Within PBEsol, with HSE06's band energies, Ba3BiN (P63/mmc) (carriers: holes) is found to have a μp along the axis of maximum hole mobility, from full matrix elements of 220 cm² V⁻¹ s⁻¹, a μh ⊥ c (tetragonal, trigonal or hexagonal) of 220 cm² V⁻¹ s⁻¹, a hole mobility parallel to the c axis of a uniaxial crystal of 160 cm² V⁻¹ s⁻¹, a μ(m*_DOS/m0)^(3/2) for holes of 45 cm² V⁻¹ s⁻¹, a hole momentum relaxation time of 32 fs and a p-type Seebeck coefficient magnitude predicted by that model for 10¹⁸ carriers/cm³ of 350 μV/K.
Be2TeSe (I-42d) (carriers: holes) was studied in PBEsol, with HSE06's band energies, where its μp along the axis of maximum hole mobility, from full matrix elements equals 460 cm² V⁻¹ s⁻¹, its μh ⊥ c (tetragonal, trigonal or hexagonal) equals 430 cm² V⁻¹ s⁻¹, its hole mobility parallel to the c axis of a uniaxial crystal equals 460 cm² V⁻¹ s⁻¹, its μ(m*_DOS/m0)^(3/2) for holes equals 170 cm² V⁻¹ s⁻¹, its hole momentum relaxation time equals 130 fs and its p-type Seebeck coefficient magnitude predicted by that model for 10¹⁸ carriers/cm³ equals 380 μV/K.
Within PBEsol, with HSE06's band energies, VO(PO4) (P4/n) (carriers: holes) is found to have a μp along the axis of maximum hole mobility, from full matrix elements of 1 cm² V⁻¹ s⁻¹, a μh ⊥ c (tetragonal, trigonal or hexagonal) of 0.0 cm² V⁻¹ s⁻¹, a hole mobility parallel to the c axis of a uniaxial crystal of 1 cm² V⁻¹ s⁻¹, a μ(m*_DOS/m0)^(3/2) for holes of 52 cm² V⁻¹ s⁻¹, a hole momentum relaxation time of 3 fs and a p-type Seebeck coefficient magnitude predicted by that model for 10¹⁸ carriers/cm³ of 790 μV/K.
Within PBEsol, with HSE06's band energies, BeGeN2 (No. 115) (carriers: holes) is found to have a μp along the axis of maximum hole mobility, from full matrix elements of 190 cm² V⁻¹ s⁻¹, a μh ⊥ c (tetragonal, trigonal or hexagonal) of 140 cm² V⁻¹ s⁻¹, a hole mobility parallel to the c axis of a uniaxial crystal of 190 cm² V⁻¹ s⁻¹, a μ(m*_DOS/m0)^(3/2) for holes of 130 cm² V⁻¹ s⁻¹, a hole momentum relaxation time of 75 fs and a p-type Seebeck coefficient magnitude predicted by that model for 10¹⁸ carriers/cm³ of 460 μV/K.
Within PBEsol, with HSE06's band energies, wurtzite AsB (No. 186) (carriers: holes) is found to have a μp along the axis of maximum hole mobility, from full matrix elements of 6800 cm² V⁻¹ s⁻¹, a μh ⊥ c (tetragonal, trigonal or hexagonal) of 6800 cm² V⁻¹ s⁻¹, a hole mobility parallel to the c axis of a uniaxial crystal of 3200 cm² V⁻¹ s⁻¹, a μ(m*_DOS/m0)^(3/2) for holes of 1100 cm² V⁻¹ s⁻¹, a hole momentum relaxation time of 1100 fs and a p-type Seebeck coefficient magnitude predicted by that model for 10¹⁸ carriers/cm³ of 290 μV/K.
AuRb (No. 221) (carriers: holes) was studied in PBEsol, with HSE06's band energies, where its μp along the axis of maximum hole mobility, from full matrix elements equals 280 cm² V⁻¹ s⁻¹, its μ(m*_DOS/m0)^(3/2) for holes equals 16 cm² V⁻¹ s⁻¹, its hole momentum relaxation time equals 25 fs, its p-type Seebeck coefficient magnitude predicted by that model for 10¹⁸ carriers/cm³ equals 260 μV/K, its relative contribution of acoustic modes to the resistivity of holes, to the nearest 5% equals 0.00 % and its hole DOS effective mass from the HSE06 band structure equals 0.15 m₀.
Within PBEsol, with HSE06's band energies, Cd2GeP4Si (No. 82) (carriers: holes) is found to have a μp along the axis of maximum hole mobility, from full matrix elements of 450 cm² V⁻¹ s⁻¹, a μh ⊥ c (tetragonal, trigonal or hexagonal) of 260 cm² V⁻¹ s⁻¹, a hole mobility parallel to the c axis of a uniaxial crystal of 450 cm² V⁻¹ s⁻¹, a μ(m*_DOS/m0)^(3/2) for holes of 94 cm² V⁻¹ s⁻¹, a hole momentum relaxation time of 85 fs and a p-type Seebeck coefficient magnitude predicted by that model for 10¹⁸ carriers/cm³ of 350 μV/K.
AgGeTe3Tm (No. 156) (carriers: holes) was studied in PBEsol, with HSE06's band energies, where its μp along the axis of maximum hole mobility, from full matrix elements equals 86 cm² V⁻¹ s⁻¹, its μh ⊥ c (tetragonal, trigonal or hexagonal) equals 86 cm² V⁻¹ s⁻¹, its hole mobility parallel to the c axis of a uniaxial crystal equals 58 cm² V⁻¹ s⁻¹, its μ(m*_DOS/m0)^(3/2) for holes equals 150 cm² V⁻¹ s⁻¹, its hole momentum relaxation time equals 15 fs and its p-type Seebeck coefficient magnitude predicted by that model for 10¹⁸ carriers/cm³ equals 510 μV/K.
Within PBEsol, with HSE06's band energies, AuBa2Bi (No. 225) (carriers: holes) is found to have a μp along the axis of maximum hole mobility, from full matrix elements of 320 cm² V⁻¹ s⁻¹, a μ(m*_DOS/m0)^(3/2) for holes of 240 cm² V⁻¹ s⁻¹, a hole momentum relaxation time of 37 fs, a p-type Seebeck coefficient magnitude predicted by that model for 10¹⁸ carriers/cm³ of 430 μV/K, a relative contribution of acoustic modes to the resistivity of holes, to the nearest 5% of 10 % and a hole DOS effective mass from the HSE06 band structure of 0.83 m₀.
Within PBEsol, with HSE06's band energies, SSeW (No. 187) (carriers: holes) is found to have a μp along the axis of maximum hole mobility, from full matrix elements of 980 cm² V⁻¹ s⁻¹, a mobility of holes parallel to the basal plane of 980 cm² V⁻¹ s⁻¹, a hole mobility parallel to the c axis of a uniaxial crystal of 430 cm² V⁻¹ s⁻¹, a μ(m*_DOS/m0)^(3/2) for holes of 380 cm² V⁻¹ s⁻¹, a hole momentum relaxation time of 270 fs and a p-type Seebeck coefficient magnitude predicted by that model for 10¹⁸ carriers/cm³ of 380 μV/K.
zinc-blende AlSb (carriers: holes) was studied in PBEsol, with HSE06's band energies, where its μp along the axis of maximum hole mobility, from full matrix elements equals 540 cm² V⁻¹ s⁻¹, its μ(m*_DOS/m0)^(3/2) for holes equals 250 cm² V⁻¹ s⁻¹, its hole momentum relaxation time equals 120 fs, its p-type Seebeck coefficient magnitude predicted by that model for 10¹⁸ carriers/cm³ equals 370 μV/K, its relative contribution of acoustic modes to the resistivity of holes, to the nearest 5% equals 30 % and its hole DOS effective mass from the HSE06 band structure equals 0.61 m₀.